Simulation summary

formula, space group, method, remark, longitudinal wave velocity of the polycrystalline aggregate [km s⁻¹], polycrystalline transverse sound velocity [km s⁻¹], Debye temperature from elastic constants [K]
cubic antiperovskite Na₃TeH, -, MACE-MPA-0 (machine-learned potential), -, 4.216, 2.579, 306.1
NaCdP, F-43m, r2SCAN meta-GGA, -, 4.650, 2.689, 319.0
Nb6CoRh, Pm-3, GGA-PBEsol, -, 6.029, 3.139, 413.1
cubic Rh₄Ni₃PtGe₄, P4̄3m, HSE06 hybrid DFT, -, 5.211, 2.484, 340.3
monoclinic Ga₂Al₃BSb₄As₂, Cm, MACE-MPA-0 (machine-learned potential), -, 4.404, 2.335, 263.7
rhombohedral Mn₂ZnC, R3m, GGA-PBEsol, -, 6.167, 3.461, 521.9
tetragonal Pd₄Ni₄Pt, I4/mmm, r2SCAN meta-GGA, -, 4.613, 1.939, 276.1
rhombohedral ordered Sn₂.₅Si₀.₅N₄, R3̄m, PET-OMAD-S+D3(BJ) (machine-learned potential), -, 6.842, 3.859, 556.5
triclinic MgCdZn₄S₂Se₄, P1, GGA-PBEsol, -, 4.479, 2.261, 266.6
B8P6SbAs, Amm2, PET-OMat-S (machine-learned potential), -, 9.027, 5.838, 817.1
orthorhombic ordered B₃Al₀.₅In₀.₅Sb₃As, Fmm2, MACE-MPA-0 (machine-learned potential), -, 5.013, 2.467, 303.4
monoclinic ZnCoTe₂O₆, P2₁/c, r2SCAN meta-GGA, -, 4.957, 2.769, 399.5
orthorhombic ordered Mg₀.₂₅Cd₀.₇₅Te₀.₅Se₀.₅, Cmm2, GGA-PBEsol, -, 3.471, 1.631, 174.5
cubic ordered Mg₀.₇₅Hg₀.₂₅Te, P4̄3m, HSE06 hybrid DFT, -, 3.440, 1.705, 175.8
orthorhombic ScHfIr₂, Immm, MACE-MPA-0 (machine-learned potential), doubtful: it relaxed to a cell whose proportions differ from the given one's by over 8%, 3.806, 1.437, 187.7
tetragonal ordered BaSr₀.₂₅Ca₀.₇₅Bi, I4̄2m, GGA-PBEsol, -, 2.601, 1.279, 126.6
monoclinic ordered In₀.₂₅Al₀.₅Ga₀.₂₅P₀.₇₅As₀.₂₅, Pm, r2SCAN meta-GGA, -, 6.085, 3.452, 406.3
monoclinic Sc₄Pb₃Ge₅, Cm, GGA-PBEsol, -, 4.118, 2.330, 281.4
monoclinic SbVO₄, P2₁/c, GGA-PBEsol, not the ground state, 7.534, 4.126, 615.5
cubic ZrRuIrAl, F4̄3m, PET-OMat-S+D3(BJ) (machine-learned potential), -, 5.720, 3.161, 422.8
monoclinic Fe₃RuP₄, C2, HSE06 hybrid DFT, -, 6.763, 3.427, 503.2
Hf2FeCu, P4/mmm, r2SCAN meta-GGA, -, 4.088, 1.996, 263.2
monoclinic Cu₈LiZn₅, C2/m, GGA-PBEsol, -, 4.735, 2.268, 331.1
Mg2Cd4S4TeSe, Cm, GGA-PBEsol, -, 4.146, 1.915, 216.6